First-principles data

According to r2SCAN+rVV10, fluorite-type NiSi$_2$(111) on cubic Sc$_2$O$_3$(110) (remark: this method failed a lab check: work of separation) has a work of separation of 1.28 J m-2.
According to r2SCAN+rVV10, Fm-3m TiN(100) on R-3m KSmS2(10-14) (remark: this method failed a lab check: work of separation) has a work of separation of 0.582 J m-2.
At the r2SCAN+rVV10 level, fcc Pd(100) on cubic ScSe(100) shows a work of separation of 3.09 J m-2, a shortest interatomic distance across the interface of 2.71 Å and a V$_{CPD}$ of 2.20 eV.
At the r2SCAN+rVV10 level, zinc-blende ZnTe(100) on trigonal SrMg$_2$As$_2$(10$\bar{1}$1) shows a work of separation of 0.713 J m-2, a shortest interatomic distance across the interface of 2.42 Å and an interface dipole of 1.23 eV.
At the r2SCAN+rVV10 level, P42/mnm SnO2(110) on I4/mmm Na2HgO2(001), fit 2 shows a work of separation of 0.678 J m-2, a shortest interatomic distance across the interface of 2.40 Å and an interface dipole of 2.44 eV.
At the r2SCAN+rVV10 level, tetragonal V$_3$B$_2$(110) on B2 YAg(110) shows a work of separation of 3.36 J m-2, a shortest interatomic distance across the interface of 2.30 Å and a V$_{CPD}$ of 1.96 eV.
At the r2SCAN+rVV10 level, monoclinic TaSb$_2$(20$\bar{1}$) on monoclinic Bi$_2$O$_3$(010) (remark: this method failed a lab check: work of separation) shows a work of separation of 0.637 J m-2.
At the r2SCAN+rVV10 level, cubic BeS(111)B on hexagonal MoSe$_2$(0001) shows a work of separation of 0.549 J m-2, a shortest interatomic distance across the interface of 2.26 Å and an interface dipole of 1.10 eV.
At the r2SCAN+rVV10 level, cubic TaC(100) on orthorhombic CuTe(001) shows a work of separation of 0.873 J m-2, a shortest interatomic distance across the interface of 3.05 Å and a V$_{CPD}$ of -1.04 eV.
According to r2SCAN+rVV10, Pm-3m ScAl3(100) on I4/mmm Ba2ZrO4(001) (remark: this method failed a lab check: work of separation) has a work of separation of 1.41 J m-2.
According to r2SCAN+rVV10, Heusler Co$_2$MnGe(111) on trigonal AgScSe$_2$(0001) (remark: this method failed a lab check: work of separation) has a work of separation of 2.45 J m-2.
According to r2SCAN+rVV10, cubic BaO(100) on TiO$_2$(112) [I4$_1$/amd] has a work of separation of 0.629 J m-2, a shortest interatomic distance across the interface of 2.79 Å and an interface dipole of -1.91 eV.
At the r2SCAN+rVV10 level, cubic CdSe(110) on pyrochlore Gd$_2$Sn$_2$O$_7$(110) shows a work of separation of 0.506 J m-2, a shortest interatomic distance across the interface of 2.18 Å and an interface dipole of 0.400 eV.
According to r2SCAN+rVV10, fcc Al(111) on hexagonal Co(0001) has a work of separation of 3.59 J m-2, a shortest interatomic distance across the interface of 2.28 Å and a V$_{CPD}$ of -0.951 eV.
At the r2SCAN+rVV10 level, I4/mmm Mn2Au(110) on Fm-3m Al(100), fit 4 shows a work of separation of 2.64 J m-2, a shortest interatomic distance across the interface of 2.58 Å and a V$_{CPD}$ of 0.337 eV.
At the r2SCAN+rVV10 level, cubic TiN(100) on cubic CaO(100) (remark: this method failed a lab check: work of separation) shows a work of separation of 0.632 J m-2.
According to r2SCAN+rVV10, cubic PbSe(100) on cubic SrTiO$_3$(100) has a work of separation of 0.568 J m-2, a shortest interatomic distance across the interface of 2.74 Å and an interface dipole of 0.0151 eV.
At the r2SCAN+rVV10 level, cubic BaS(100) on orthorhombic Ca$_3$GeO(121), coincidence cell 3 shows a work of separation of 0.601 J m-2, a shortest interatomic distance across the interface of 2.82 Å and an interface dipole of -0.327 eV.
According to r2SCAN+rVV10, cubic TiRu(110) on hexagonal AlN(11$\bar{2}$0) (remark: this method failed a lab check: work of separation) has a work of separation of 2.83 J m-2.
According to r2SCAN+rVV10, Fm-3m Li2O(111) on R-3c Al2O3(0001) has a work of separation of 1.94 J m-2, a shortest interatomic distance across the interface of 1.80 Å and an interface dipole of -1.76 eV.
According to r2SCAN+rVV10, tetragonal NbTe$_4$(100) on hexagonal TaB$_2$(10$\bar{1}$1) has a work of separation of 0.929 J m-2, a shortest interatomic distance across the interface of 2.23 Å and a V$_{CPD}$ of 0.384 eV.
According to r2SCAN+rVV10, P63/mcm Y5Si3(0001) on P63mc CdS(0001)A (remark: this method failed a lab check: work of separation) has a work of separation of 2.37 J m-2.
At the r2SCAN+rVV10 level, cubic TiN(100) on cubic Si(110), coincidence cell 3 (remark: this method failed a lab check: work of separation) shows a work of separation of 1.36 J m-2.
According to r2SCAN+rVV10, tetragonal PbTiO$_3$(100) on orthorhombic BaTiO$_3$(100) has a work of separation of 2.62 J m-2, a shortest interatomic distance across the interface of 1.99 Å and an interface dipole of 3.08 eV.